Simulation summary

CoPd [R-3m] / DFT-r2SCAN / electronic DOS in a window of about ±0.2 eV centered on the Fermi energy: 1.030 states/eV per atom / mean Fermi speed: 3.837 10⁵ m/s / spin polarisation near the Fermi level: -75.28 % / largest atomic spin magnetic moment: 2.087 μB [experiment: CoPd (phase not stated): ordered moment = 2 μB (for Co, neutron diffraction)]
CuSi2 [I4/mcm] / DFT-r2SCAN / electronic DOS in a window of about ±0.2 eV centered on the Fermi energy: 0.390 states/eV per atom